Calculated properties

HSE06+D3(BJ) predicts that Bi substituting for Hf (next to 6 Te) in Hf2ZrSeTe5 (P3m1) (1 in 8) (remark: doubtful: it includes the strain energy of another functional's geometry) has a ΔE_sub of 3.41 eV.
GGA-PBEsol predicts that substitutional Sc on the Sr site (Sc_Sr) in Sr3Al3Ge2SbO14 (P321, trigonal) (1 out of 6) has a ΔE_sub of 1.47 eV.
r2SCAN+rVV10 gives Se substituting for S (next to 1 Ga and 3 Rh) in Rh5GaS8 (F222) (1 in 16) a ΔE_sub of 0.47 eV.
PET-OMat-S (machine-learned potential) predicts that P substituting for Sb in Zr5Sb3As (P63/mcm) (1 in 12) has a ΔE_sub of -0.38 eV.
PET-OMat-S (machine-learned potential) gives Ag substituting for Fe in Fe3Ge (Pm-3m) (1 in 24) a ΔE_sub of 1.55 eV.
r²SCAN predicts that In substituting for Ag in Mg3La4Ag (P4/mmm) (1 in 4) has a ΔE_sub of -0.68 eV.
MACE-MPA-0 (machine-learned potential) gives substitutional Zn on the Ga site (Zn_Ga) (14-fold site) in Rh2NiGa3 (P4/mmm, tetragonal) (1 out of 12) a ΔE_sub of 0.05 eV.
optB88-vdW predicts that substitutional W on the Sn site (W_Sn) in cubic SnO2 (Pa-3, cubic) (1 out of 8) has a ΔE_sub of -1.25 eV.
GGA-PBEsol predicts that substitutional S on the Cl site (S_Cl) in H4MnO2Cl2 (C2/m, monoclinic) (1 out of 8) (remark: not the ground state; doubtful: the cell isn't fully relaxed) has a ΔE_sub of 1.64 eV.
MACE-MPA-0+D3(BJ) (machine-learned potential) predicts that substitutional Se on the S site (Se_S) in KInS (Cmcm, orthorhombic) (1 out of 12) has a ΔE_sub of 0.24 eV.
HSE predicts that substitutional Si on the Al site (Si_Al) in Mo3Co3Al2 (R32, rhombohedral) (1 out of 8) (remark: doubtful: it includes the strain energy of another functional's geometry) has a ΔE_sub of 0.08 eV.
r2SCAN+D3(BJ) predicts that substitutional Zr on the Sc site (Zr_Sc) in ScBr2I (C2/m, monoclinic) (1 out of 8) has a ΔE_sub of 1.77 eV.
r²SCAN predicts that substitutional F on the N site (F_N) in Ti2ZnN MAX phase (1 out of 8) has a ΔE_sub of 1.12 eV.
rVV10 gives Ge substituting for Ag in AgNCO (P21/m) (1 in 8) a ΔE_sub of 0.88 eV.
GGA-PBEsol predicts that substitutional Cd on the Ag site (Cd_Ag) (8-fold site) in Ag2ZnAlF7 (Imma, orthorhombic) (1 out of 8) has a ΔE_sub of -0.78 eV.
r²SCAN predicts that substitutional Ag on the Mg site (Ag_Mg) (4-fold site) in β′-Mg9Si5 (1 out of 18) has a ΔE_sub of 0.50 eV.
r2SCAN+SOC predicts that substitutional Cd on the In site (Cd_In) in In2GaBSb4 (Pmm2, orthorhombic) (1 out of 8) (remark: doubtful: it includes the strain energy of another functional's geometry) has a ΔE_sub of 0.37 eV.
PET-OMAD-S (machine-learned potential) gives substitutional P on the C site (P_C) in TiNb3CN3 (Pm-3m, cubic) (1 out of 4) a ΔE_sub of 1.51 eV.
r2SCAN+SOC gives substitutional Zr on the Hf site (Zr_Hf) in HfPdSn (P6_3mc, hexagonal) (1 out of 12) (remark: doubtful: it includes the strain energy of another functional's geometry) a ΔE_sub of -0.36 eV.
HSE gives substitutional Rh on the Ir site (Rh_Ir) in Zr5Ir3 (P6_3/mcm, hexagonal) (1 out of 12) (remark: doubtful: it includes the strain energy of another functional's geometry) a ΔE_sub of 0.27 eV.
SevenNet-0 (machine-learned potential) gives substitutional Sb on the Te site (Sb_Te) in Pb6S5Te (P2/m, monoclinic) (1 out of 4) a ΔE_sub of 0.99 eV.
LDA gives Li substituting for Ga (5-fold site) in SrPtGa3 (C2/c) (1 in 18) (remark: doubtful: it includes the strain energy of another functional's geometry) a ΔE_sub of 0.76 eV.
MACE-MPA-0 (machine-learned potential) gives substitutional Na on the Ba site (Na_Ba) (site 3 of 3) in hexagonal perovskite Ba5Nb4O15 (1 out of 5) a ΔE_sub of 3.65 eV.
GGA-PBEsol predicts that substitutional Ge on the Si site (Ge_Si) (next to 5 Ni and 4 Pt) in PtNi3Si2 (P4mm, tetragonal) (1 out of 8) has a ΔE_sub of 0.81 eV.
PET-OMat-S (machine-learned potential) predicts that substitutional Nb on the Mo site (Nb_Mo) in Mo2Si (I4/mcm, tetragonal) (1 out of 16) has a ΔE_sub of -0.39 eV.
GGA-PBEsol predicts that substitutional Sb on the Ti site (Sb_Ti) in Ti2C (I4_1/amd, tetragonal) (1 out of 16) has a ΔE_sub of 2.98 eV.
MACE-MPA-0 (machine-learned potential) predicts that Cd substituting for Cr in C15 NbCr2 (Fd-3m) (1 in 16) has a ΔE_sub of 1.78 eV.
r²SCAN gives substitutional Cl on the S site (Cl_S) (site 4 of 4) in Cd5ZnS6 (R3, rhombohedral) (1 out of 12) a ΔE_sub of 0.93 eV.
r²SCAN gives Ga substituting for Ge in Mg3Ge2 (P43212) (1 in 16) (remark: doubtful: it includes the strain energy of another functional's geometry) a ΔE_sub of -0.08 eV.
MS-B86bl gives substitutional Mn on the vanadium site (Mn_V) (next to 3 Ge and 7 Si) in V2Mo2Ge3Si5 (Amm2, orthorhombic) (1 out of 6) (remark: doubtful: it includes the strain energy of another functional's geometry) a ΔE_sub of 0.62 eV.
PET-OMat-S (machine-learned potential) gives substitutional Er on the Si site (Er_Si) in alpha-quartz SiO2 (P3_221, trigonal) (1 out of 9) a ΔE_sub of 1.29 eV.
SevenNet-0 (machine-learned potential) gives Mo substituting for W in WAl5 (C2/c) (1 in 6) a ΔE_sub of -0.45 eV.